First-principles data

With DD-r2SCAN, we obtain for B incorporated on the Si sublattice adjacent to Sn incorporated on the Si sublattice in quartz (SiO<sub>2</sub>) [#154] (in its lowest form at each charge) (remark: the supercell may bias an open shell's anisotropy; not checked against measurements) a biaxial strain coefficient of the formation energy, (001) plane, tensile strain positive, charge state q = 0 of 6 meV/%, a minimum ∂E<sub>form</sub>/∂ε over orientations, uniaxial tension along [100] with lateral relaxation, charge state 0 of -30 meV/% and a dE_f/dε for uniaxial stress ∥ [100] (ε > 0 in tension, q = 0, max. over orientations) of 52 meV/%.